Simulation summary

Sr2AgO3 (No. 71) by r2SCAN → formation energy -2.11 eV per atom
Tl3Zn2Ta3O14 (R-3m) by r²SCAN+rVV10 → formation energy -2.05 eV per atom